First-principles data

Bi₂TmO₄I (space group P4/mmm)
functional: DFT-PBE
formation energy from the elements: -1.92 eV/atom

Fe₄O₅ (space group Cmcm)
functional: DFT-r2SCAN
formation energy from the elements: -1.50 eV/atom

K2NaInF6 (space group Fm-3m)
functional: DFT-r2SCAN
formation energy from the elements: -3.00 eV/atom

AlInNa₂S₄ (space group I4̄)
functional: r²SCAN+rVV10
formation energy from the elements: -1.23 eV/atom

Ca₂FeH₆ (calcium iron hydride) (space group Fm3̄m)
functional: DFT-r2SCAN
formation energy from the elements: -0.61 eV/atom

AuNa₂As (space group Cmcm)
functional: DFT-r2SCAN
formation energy from the elements: -0.60 eV/atom

Be₄Pt₄Y (space group P4/nmm)
functional: DFT-PBEsol
formation energy from the elements: -0.87 eV/atom

CrPdAgF₆ (space group R3)
functional: r²SCAN+U+rVV10
formation energy from the elements: -2.04 eV/atom

BeLi₂Cl₄ (space group Pnma)
functional: r²SCAN0
formation energy from the elements: -1.94 eV/atom
measured: BeLi2Cl4 (phase not stated): formation enthalpy -1320 kJ/mol (298 K)

tetragonal pentavanadium trisilicide
functional: DFT-r2SCAN
formation energy from the elements: -0.62 eV/atom
measured: formation enthalpy -395 kJ/mol, or -0.512 eV/atom

Ag₃NaS₂ (space group Fd3̄m)
functional: r²SCAN+rVV10
formation energy from the elements: -0.45 eV/atom

Ni₅La₂B₄ (space group C2/m)
functional: DFT-r2SCAN
formation energy from the elements: -0.48 eV/atom